First-principles data

HSE06@PBE predicts that the (010) surface of Ga3AlP2As2 (Cm) (6.0 Å film) has a calculated E_g^dir of 1.213 eV. AM05 predicts that Mg_Pb in Ga4PbSi (R3m) (1 in 4) has a N(E) within ~0.4 eV of E_F of 0.401 states/eV per atom. DFT-r2SCAN predicts that In4Ga2AsP5 (Cm) has a m_h* (harmonic average over directions) of 0.182 mₑ and a mixing enthalpy with respect to Imm2 In2GaP3 and Imm2 In2GaAs3 of -0.581 meV/atom. DFT-PBE gives a neutral Ge vacancy (site 2 of 3) in Si2CGe (Cm) (36-atom cell, from the pure elements) (remark: doubtful: it includes the strain energy of another functional's geometry) an energy of formation of 0.50 eV. DFT-PBE gives the (11-20) face of Ga2Al2N3P (P3m1) (6.6 Å film) a VBM depth below vacuum of 5.04 eV. PBE+D4 predicts that 21R-SiC (R3m) has a calculated largest energy gap near the Fermi level of 1.856 eV and a calculated HOMO-LUMO energy gap ΔE_HL of 1.856 eV. As measured, SiC (R3m) has a band gap of 2.86 eV (21R, exciton energy gap, at 4.2 or 6 K). WC predicts that a neutral Te-on-Sb antisite in a sheet of Sb2Te3 (35-atom cell, Te-rich) (remark: doubtful: it includes the strain energy of another functional's geometry) has an energy of formation of 0.85 eV. PET-MAD-S 1.6+D3(BJ) (machine-learned potential) gives HfZrS3Se (Pm) a bulk modulus B of 35 GPa. SCAN predicts that Te_Se× in ordered ZnSe0.5Te0.5 (R3m) (28-atom cell, from the pure elements) (remark: doubtful: it includes the strain energy of another functional's geometry) has an energy of formation of 0.52 eV. DFT-r2SCAN gives the (010) face of ZrVSe4 (Pc) (12.6 Å film) a magnetic moment of 0.17 Bohr magnetons per atom. DFT-r2SCAN predicts that the (110) face of rocksalt BaSe (Fm-3m) (11.6 Å film) has an avg. NN distance r_NN of 3.226 Å, a film thickness t from the outermost nuclear positions of 9.232 Å and a minimum distance between any two atoms of 3.186 Å. revPBE+D3(BJ) gives a 2D sheet of t-BaSnF4 (2 layers) a calculated electronic band gap of 3.56 eV. PET-OMat-S (machine-learned potential) gives In_Ga in GaAl2N3 (Cmc21) (1 in 4) a ΔE_sub of 1.68 eV. DFT-PBE gives Pb2Si3C5 (C2) an enthalpy of formation of 0.49 eV/atom. HSEsol gives the (010) face of GeSiN2O (Cm) (6.0 Å film) a calculated electronic band gap of 3.33 eV. Stillinger-Weber (force field) gives ordered Cd0.25Zn0.75S0.75Te0.125Se0.125 (Pm) a volume of 22.5 Å^3/atom. PET-OMat-S (machine-learned potential) gives a neutral Nb vacancy in HfNbCN (R3m) (28-atom cell, from the pure elements) an energy of formation of 3.07 eV. PET-MAD-S 1.6 (machine-learned potential) gives ZrSnS2Se2 (Cm) (remark: doubtful: it includes the strain energy of another functional's geometry) an enthalpy of formation of -1.04 eV/atom. DFT-PBE gives the (100) surface of Rb3PtO2 (P42/mnm) (9.7 Å film) an avg. NN distance r_NN of 2.317 Å, a film thickness t from the outermost nuclear positions of 8.065 Å and a minimum distance between any two atoms of 1.900 Å. DFT-PBE predicts that Sn4Ge3C (P-43m) has a volumetric mass density of 5.625 g cm⁻³, an avg. NN distance r_NN of 2.446 Å, a length of lattice vector a of 5.925 Å, a C–neighbour distance averaged over the 4 closest atoms of 2.319 Å and a Ge–neighbour distance averaged over the 4 closest atoms of 2.658 Å. DFT (LDA) gives the (110) face of LaNiSi (I41md) (7.3 Å film) an E_surf of 1.38 J/m². PBE+D3 gives the (100) face of KAgSb2S4 (C2) (6.8 Å film) a CBM depth below vacuum of 3.12 eV. DFT-PBE gives Si_P (next to 2 Ga and 2 In) in ordered In0.5Ga0.5P0.5As0.5 (Cm) (11.1% Si) a calculated HOMO-LUMO energy gap ΔE_HL of 0.000 eV and a calculated largest energy gap near the Fermi level of 0.202 eV. DFT (LDA) predicts that the (11-20) face of Hg2AsI (R3m) (4.5 Å film) has a VBM depth below vacuum of 5.81 eV.